formula  space group  functional  cell volume per atom [A^3/atom]
Cd$_{2}$SeTe  R3m  BLYP  35